r²SCAN+rVV10 gives ZrO2 with the monoclinic P21/c structure and dual cation substitution by Si (3.12%) and Sn (3.12%) (zero pressure, one Zr30SiSnO64 SQS) a mean Born effective charge of Si of 3.89 e, a mean Born effective charge of Zr of 5.28 e, a mean Born effective charge of Sn of 4.54 e and a mean Born effective charge of O of -2.61 e.